Calculated properties

Calculations on an O atom (bonded to 1 In and 3 Zn; 2.70 Å from the defect) at an O vacancy holding one H (charge -1; as H on metal; the missing O was bonded to 2 Ga and 1 Zn; nearest metals Ga at 1.9 Å, Zn at 2.1 Å, Ga at 2.7 Å, Ga at 3.1 Å and Zn at 3.4 Å) in InGaZnO4 with an amorphous structure with r2SCAN meta-GGA (remark: such values missed their lab check; a learned potential made the glass; it may ionize in a larger cell; metals trap two of the electrons, and in HSE06 such forms are almost never as stable as charge +1) yield a C_Q(¹⁷O) of -2.53 MHz and an asymmetry parameter η of the electric field gradient tensor of 0.30.